First-principles data

compound; symmetry; theory; magnetic moment [μB/atom]
Ba2CuZn; R3m; DFT-r2SCAN; 0.00